According to r2SCAN meta-GGA, an O atom (bonded to 1 Ga and 3 Zn at 1.79 to 2.09 Å) in low-density a-InGaZnO4 (ρ = 5.24 g/cm³) (defect-free, quenched sample 8) (remark: such values missed their lab check; a learned potential made the glass) has a quadrupole coupling C_Q of ¹⁷O of -3.08 MHz and a field-gradient asymmetry η of 0.87.